First-principles data

formula	symmetry	theory	formation energy [eV per atom]
InNi2Sb	P2_1, No. 4	DFT (PBE)	0.0
Ti2ZrN3	P2/m, No. 10	PET-OMAD-S (machine-learned potential)	-1.9